Calculated properties

Y2InAlN4 (Pm), Pb substituting for Al, 1 in 4 by MACE-MPA-0 (machine-learned potential) → substitution energy 2.93 eV
BiGaO$_3$ (Pcca, No. 54), As on the Bi site (AsBi), sublattice concentration 1/8 by SevenNet-0 (machine-learned potential) → substitution energy 0.66 eV
rocksalt neptunium nitride, Hf on the Np site (HfNp), sublattice concentration 1/16 by DFT-LDA → substitution energy -2.17 eV
chalcopyrite CuBSe$_2$, In on the Cu site (InCu), sublattice concentration 1/10 by PET-OMat-S (machine-learned potential) → substitution energy 2.18 eV
CsCl-type RuSi (Pm-3m), Au substituting for Si, 1 in 16 by HSE06 hybrid DFT (remark: doubtful) → substitution energy 3.33 eV
1T-tantalum disulfide, Se on the Ta site (SeTa), sublattice concentration 1/9 by DFT (PBEsol) (remark: doubtful: it includes the strain energy of another functional's geometry) → substitution energy 4.23 eV
ScRhGe (Pnma, No. 62), Y on the Sc site (YSc), sublattice concentration 1/8 by DFT (PBEsol) → substitution energy 0.16 eV
Ni$_5$Si$_2$ (P2/m, No. 10), Pt on the Ni site (PtNi) (11-fold site), sublattice concentration 1/20 by DFT (PBEsol) → substitution energy -0.06 eV
CsCl-type RhIn, Si on the Rh site (SiRh), sublattice concentration 1/16 by r2SCAN+SOC (remark: doubtful: it includes the strain energy of another functional's geometry) → substitution energy 2.96 eV
Cd$_2$SnS$_2$Se (P3m1, No. 156), Cl on the Se site (ClSe), sublattice concentration 1/4 by PET-MAD-S 1.6 (machine-learned potential) → substitution energy -0.75 eV
La8PtGe5 (I-4), Sb substituting for Ge (site 2 of 2), 1 in 10 by PET-OMAD-S (machine-learned potential) → substitution energy -0.74 eV
fcc copper, substitutional Sn impurity (SnCu), sublattice concentration 1/27 by r2SCAN+SOC (remark: doubtful: it includes the strain energy of another functional's geometry) → substitution energy 0.55 eV
Mg$_2$Hg$_2$ZnS$_5$ (Cm, No. 8), I on the S site (IS) (next to 2 Hg, 1 Mg and 1 Zn), sublattice concentration 1/15 by r2SCAN meta-GGA → substitution energy 1.34 eV
Co$_3$ZnGa$_2$ (P4/mmm, No. 123), Al on the Co site (AlCo) (next to 8 Ga), sublattice concentration 1/12 by SevenNet-0 (machine-learned potential) → substitution energy 0.57 eV
Cu2InAlO4 (Pmma), Mg substituting for Cu (site 1 of 2), 1 in 8 by mBEEF (remark: doubtful: it includes the strain energy of another functional's geometry) → substitution energy -0.98 eV
Ag$_2$GaAl$_4$ (R$\bar{3}$m, No. 166), Zn on the Ag site (ZnAg), sublattice concentration 1/8 by r2SCAN+SOC (remark: doubtful: it includes the strain energy of another functional's geometry) → substitution energy 0.27 eV
Zr$_5$BN$_4$ (I4/m, No. 87), Ta on the Zr site (TaZr) (next to 1 B and 5 N), sublattice concentration 1/15 by optB88-vdW (remark: doubtful: it includes the strain energy of another functional's geometry) → substitution energy 1.36 eV
LiLa$_2$FeO$_6$ (R$\bar{3}$, No. 148), Be on the Fe site (BeFe), sublattice concentration 1/4 by r2SCAN+rVV10 (remark: not the ground state; doubtful: the cell isn't fully relaxed) → substitution energy 3.12 eV
CdHg$_4$Zn$_3$S$_8$ (P3m1, No. 156), Al on the Zn site (AlZn) (site 3 of 3), sublattice concentration 1/9 by r2SCAN+SOC → substitution energy 0.15 eV
L12 Pd$_3$Sn (Pm$\bar{3}$m, No. 221), Ir on the Pd site (IrPd), sublattice concentration 1/24 by HSE06 hybrid DFT (remark: doubtful: it includes the strain energy of another functional's geometry) → substitution energy 1.39 eV
Pb$_4$Hf$_3$TiO$_{12}$ (Pm, No. 6), Al on the Pb site (AlPb) (site 3 of 3), sublattice concentration 1/8 by r2SCAN+rVV10 → substitution energy -0.42 eV
InGaSe$_2$ (Pmm2, No. 25), Pb on the Ga site (PbGa) (site 2 of 2), sublattice concentration 1/8 by rVV10 → substitution energy 1.18 eV
Mg$_3$Au (P6$_3$cm, No. 185), In on the Au site (InAu), sublattice concentration 1/6 by TM (remark: doubtful: it includes the strain energy of another functional's geometry) → substitution energy 1.11 eV
ScAlN$_2$ (Pmc2$_1$, No. 26), Fe on the Al site (FeAl), sublattice concentration 1/8 by HSE06 hybrid DFT (remark: doubtful: it includes the strain energy of another functional's geometry) → substitution energy 2.49 eV
hexagonal GaTe (P63/mmc), Bi substituting for Ga, 1 in 16 by HSE06+D3(BJ) → substitution energy 1.76 eV
Rh$_5$PtAl$_6$ (C2/m, No. 12), Cd on the Al site (CdAl) (next to 6 Al, 2 Pt and 6 Rh), sublattice concentration 1/18 by PET-OMAD-S (machine-learned potential) → substitution energy 1.86 eV
Cu$_3$Sn (I4/mmm, No. 139), Li on the Cu site (LiCu) (site 2 of 2), sublattice concentration 1/24 by MACE-MPA-0 (machine-learned potential) → substitution energy -0.56 eV
Al8PAs6Sb (Pmm2), Sn substituting for P, 1 in 4 by HSE06 hybrid DFT → substitution energy 2.76 eV
MgLa2HfO6 (P21/c), N substituting for O (site 1 of 3), 1 in 24 by HSE06 hybrid DFT → substitution energy 5.62 eV
TiNiAg (I4mm), Au substituting for Ni, 1 in 9 by PET-OMat-S (machine-learned potential) → substitution energy 0.04 eV
LiCa$_3$SbO$_6$ (R$\bar{3}$c, No. 167), Zn on the Ca site (ZnCa), sublattice concentration 1/12 by HSE06 hybrid DFT (remark: doubtful: it includes the strain energy of another functional's geometry) → substitution energy 3.90 eV
CaMo$_2$Ge$_2$C (P4/mmm, No. 123), N on the C site (NC), sublattice concentration 1/4 by PET-OMat-S (machine-learned potential) → substitution energy -1.27 eV